DFT results

DFT-LDA gives a cobalt dopant on a sulfur site (site 3 of 8) in AsS₂ (P2₁, No. 4) (1-in-16 replacement) (remark: doubtful: it includes the strain energy of another functional's geometry) a substitution energy E_sub of 2.18 eV. r2SCAN meta-GGA gives a sulfur dopant on a phosphorus site (site 3 of 6) in In₃Ga₄P₆As (Imm2, No. 44) (1-in-12 replacement) a substitution energy E_sub of 0.56 eV.